Calculated properties

At the r2SCAN+U+rVV10 level, MoOCl₃ (P2₁/c) shows an average atomic basin volume of molybdenum from Bader analysis of 11.7 Å^3, an average atomic basin volume of oxygen from Bader analysis of 17.9 Å^3 and an average atomic basin volume of chlorine from Bader analysis of 28.2 Å^3.
At the DFT (r2SCAN) level, HfCoAs₂ (P4/nmm) shows an electronic DOS at the Fermi energy of 0.31 per eV per atom.
At the DFT (r2SCAN) level, V₆WRh (Cmmm) shows an unscreened intraband plasma energy of 5.17 eV, a smallest principal Drude plasma energy ħω_p of 4.97 eV, an energy of the lowest plasmon mode of 10.87 eV, a quasi-static Q_LSPR (−ε_1/ε_2) at 633 nm of 0.14, an absorptance averaged over the solar spectrum in the opaque limit of 34 % and a visible light transmittance of a 10 nm film of 16 %.
According to hybrid DFT (HSE06), Rb₂BiF₇ (C2/c) has a theoretical electronic band gap of 4.31 eV.
At the DFT (r2SCAN) level, TiCoAl₂ (P4/mmm) shows a bulk modulus B of 128 GPa.
According to DFT (r2SCAN), Mn₂FeCo (F-43m) has a minimum Mn–Co interatomic distance of 2.54 angstrom, a minimum Mn–Fe interatomic distance of 2.54 angstrom and a shortest Mn–Mn distance of 2.54 angstrom.
At the DFT (r2SCAN) level, YScPtCu (Amm2) shows an ε″ (interband, 3 eV) of 8.8 and an ε″ (interband, 5 eV) of 7.2.
According to DFT (r2SCAN), Zr₃NbAl₈ (R3m) has a real part of the dielectric function at 633 nm of 3.8 and an Im(ε) at 633 nm of 27.
According to r2SCAN+U, Ba2ZrVO6 (I4/mmm) has a m*_DOS (electrons) of 2.1 m0, a N_c at 300 K of 7.4e+19 cm⁻³, an energy distance to the next-lowest conduction band with the same spin orientation of 0.12 eV, a hole effective mass of 5.3 m0, an effective hole mass for density of states calculations of 5.7 m0 and an effective density of states at the valence band edge at 300 K of 3.4e+20 cm⁻³.
According to DFT (r2SCAN), Sc₃GaO (P6₃/mmc) has an elastic modulus c11 of 196 GPa, an elastic modulus c12 of 44.0 GPa, an elastic modulus c13 of 38.0 GPa, an elastic modulus c33 of 199 GPa and an elastic modulus c44 of 42.3 GPa.
At the DFT (r2SCAN) level, Nb₂V₃Ge (P6₃/mmc) shows a spectral width of the hyperbolic regime of 0.00 eV and an average imaginary part of the interband relative permittivity (800–2500 nm) of 50.
According to DFT (r2SCAN), PuCuPF (P4/nmm) has a Pu atomic magnetic moment μ(Pu) of 4.58 μB, a Cu atomic magnetic moment μ(Cu) of -0.06 μB and a P atomic magnetic moment μ(P) of -0.09 μB.
At the DFT (r2SCAN) level, Sr2Pd5As2 (P4/mmm) shows a reflectance dip wavelength of 600 nm and a reflectivity at the dip wavelength of 39 %.
According to r2SCAN + SOC, Fr2TlFeO4 (I-4) has a magnetocrystalline anisotropy energy per unit volume of -0.12 MJ/m³ and a magnetocrystalline anisotropy energy of -0.13 meV per magnetic atom.
According to r2SCAN+rVV10, Ba₄Sb₄Se₁₁ (Pnnm) has a CBM effective mass of 1.80 m0.
At the r2SCAN+rVV10 level, C₁₄H₁₁Br₂Cu₂N₅ (P-1) shows a VB1–VB2 splitting of 0.00 eV.